{"compound": "rutile SnO2", "system": "at 8 GPa", "method": "PBEsol+D3(BJ)", "conduction-band effective mass [mₑ]": 0.19, "experimental value": "SnO2 (P42/mnm) at ambient pressure: electron mass = 0.3 m_e (density-of-states)"}
{"compound": "ZnSiN2", "space_group": "No. 156", "method": "GLLB-SC", "conduction-band effective mass [mₑ]": 0.25}
{"compound": "SnGe5N8", "space_group": "R-3m", "system": "+2% uniaxial strain along [1-100]", "method": "DFT-PBEsol", "conduction-band effective mass [mₑ]": 0.13}
{"compound": "zinc blende AlP", "system": "biaxially strained by +0.8% in the (110) plane", "method": "DFT-PBE", "remark": "doubtful", "conduction-band effective mass [mₑ]": 0.33}